At the r²SCAN level, indium niobium tungsten nitride (InNbWN$_{4}$) (space group #9) shows a V/N of 12 Å³ per atom.